Calculated properties

Crystal; Symmetry; Method; Theoretical excess of the least direct gap over the band gap in TASK [eV]
CaMgAl2Si2N6; Pc, no. 7; TASK; 0.03